{"formula": "half-Heusler ScNiBi", "sg": "F-43m, no. 216", "xc": "WC", "V/N [Å³/atom]": 19.6}
{"formula": "AuCuSn2", "sg": "Pnnm, no. 58", "case": "+1% axial strain in the [010] direction", "xc": "MACE-MPA-0 (machine-learned potential)", "V/N [Å³/atom]": 21.7}
{"formula": "In3GaTe2Se2", "sg": "F222, no. 22", "xc": "GGA-PBEsol", "V/N [Å³/atom]": 27.4}
{"formula": "Sn2GeTe3", "sg": "P-3m1, no. 164", "case": "-1% equibiaxial strain in (11-20)", "xc": "GGA-PBE", "V/N [Å³/atom]": 30.6}